DFT results

Q: What does hybrid DFT (HSE06) give for monoclinic GeCu2O4 in C2/c ((110) in-plane biaxial strain of -1%)?
A: The calculated band gap E_g is 3.17 eV.

Task: estimate the DFT (r2SCAN) result for Sr2RuAuZn6 in C2/m.
Answer: E_form -0.24 eV/atom

In the lab, YAlO3 (Pnma) shows a bulk modulus of 192 GPa.
Q: What does MACE-MPA-0 (machine-learned potential) give for rhombohedral YAlO3 (yttrium orthoaluminate) in R-3c?
A: The bulk modulus B_0 is 193 GPa.

Task: estimate the PET-OMat-S (machine-learned potential) result for rhombohedral NbRuNiSi3 in R3m.
Answer: volume per atom 15.3 Å³/atom